Calculated properties

| formula | symmetry | theory | surface energy [J/m²] |
|---|---|---|---|
| rhombohedral Sr2Mg7 (01-12) surface | R-3m | r²SCAN | 0.66 |